[LDA] MnTe2 (R-3m): magnetic moment = 0.99 Bohr magnetons per atom
[HISS] Pt₃Ni₄Cu (I4/mmm), external pressure of 5 GPa: magnetic moment = 0.51 Bohr magnetons per atom
[PBEsol] MnSn₆ (Cmcm): magnetic moment = 0.43 Bohr magnetons per atom
[r2SCAN] CrPt₆P (P4/mmm): magnetic moment = 0.55 Bohr magnetons per atom
[r2SCAN] Sr₂LuFeO₆ (Fm3̄m), -1% (001) biaxial strain (remark: not the ground state): magnetic moment = 0.30 Bohr magnetons per atom
[PBEsol] SrRuO₃ (Imma), +2% equibiaxial strain in (010), other strain components zero: magnetic moment = 0.38 Bohr magnetons per atom; vs lab value: unstrained SrRuO3 (perovskite): saturation moment per atom = 0.32 μB (approximate, ground state)
[LDA] V9O17 (P-1), +0.75% biaxial strain in the (001) plane: magnetic moment = 0.42 Bohr magnetons per atom
[HSE06] Fe₃PtNi₄ (C2/m), -3% (010) biaxial strain: magnetic moment = 1.58 Bohr magnetons per atom
[r2SCAN] MoFeIrPb (R3m), on the lattice of MoFeIrGe: magnetic moment = 0.00 Bohr magnetons per atom
[PBEsol] MnFePtNi (Pmmm), -0.75% (001) biaxial strain: magnetic moment = 0.00 Bohr magnetons per atom
[PBEsol] L12 CrPd₃ (Pm3̄m): magnetic moment = 0.00 Bohr magnetons per atom
[mBEEF] CoNi₃Cu₂ (P3m1), ε_[112̄0] = +1.2%, uniaxial: magnetic moment = 0.62 Bohr magnetons per atom
[optB86b-vdW] BaTaCoO₆ (P312), 120-degree spiral spin configuration: magnetic moment = 0.00 Bohr magnetons per atom
[r2SCAN] FeMnCo₂Pt₈ (P3̄1m): magnetic moment = 1.16 Bohr magnetons per atom
[r2SCAN] austenite (Fe), ε_[110] = -1.5%, uniaxial: magnetic moment = 2.78 Bohr magnetons per atom; vs lab value: Fe (fcc, Fm-3m): saturation moment per atom = 2.5 μB (film, metastable fcc, epitaxial, high-spin, lattice constant 3.65 A)
[WC] RbSbV₂O₆ (I4̄2m): magnetic moment = 0.19 Bohr magnetons per atom
[PBEsol] CuMnO₂ (P1̄), +1% (001) biaxial strain: magnetic moment = 0.00 Bohr magnetons per atom
[rVV10] FeNbF₆ (Fm3̄m), external pressure of 1.5 GPa: magnetic moment = 0.38 Bohr magnetons per atom
[HSE06] Pd₃FePt₄ (P4/mmm): magnetic moment = 0.38 Bohr magnetons per atom
[r²SCAN-L] NbNi (P4/mmm), at the lattice parameters of NbPd: magnetic moment = 0.01 Bohr magnetons per atom
[rev-vdW-DF2] Ti3VS3Se5 (P3m1), -1.5% uniaxial strain along [1-100]: magnetic moment = 0.06 Bohr magnetons per atom
[PBEsol] cubic Laves phase UAl₂: magnetic moment = 0.74 Bohr magnetons per atom
[HSE06] MnTe (I4/m): magnetic moment = 2.35 Bohr magnetons per atom
[HSE06] Gd₃AlO (P4̄m2), external pressure of 3 GPa: magnetic moment = 0.00 Bohr magnetons per atom